With r2SCAN+U, we obtain for triclinic CuVO3F (No. 2) a calculated min. direct gap of 2.36 eV.

Calculations on tetragonal BaAg4Br6 (No. 121) with HSE06 yield a calculated min. direct gap of 3.06 eV and a calculated band gap including spin-orbit coupling of 3.01 eV.

Calculations on Cs3Mg2HgF9 (P-3m1) with HSE06 yield a calculated min. direct gap of 5.43 eV, a calculated band gap including spin-orbit coupling of 5.26 eV and a calculated direct band gap with SOC of 5.33 eV.

Calculations on rhombohedral RbMnP3O9 (No. 146) with HSE06 yield a calculated min. direct gap of 5.32 eV.